Computed values

Cd$_3$ZnS$_4$ (No. 65); GGA-PBEsol; lattice constant a 7.565 Å; b lattice parameter 10.62 Å; c-axis length 3.788 Å; density 5.795 g/cc; avg. NN distance r$_{NN}$ 2.540 Å